DFT results

In5As3Se3 (space group Cm), temperature: 300 by Boltzmann equation in r2SCAN+rVV10 → direction-averaged lattice thermal conductivity κL at 300 K from dispersion-corrected r2SCAN 5.1 W m-1 K-1, smallest principal value of the lattice thermal conductivity tensor at 300 K from the Boltzmann transport equation with r²SCAN 4.12 W m-1 K-1, κL anisotropy (max/min) at 300 K from the r²SCAN phonon BTE 1.40, r2SCAN Boltzmann-equation mean phonon linewidth relative to frequency at 300 K 1.00 %, proportion of κL due to wave-like phonon tunnelling at 300 K (Boltzmann equation, r2SCAN) 1.00 %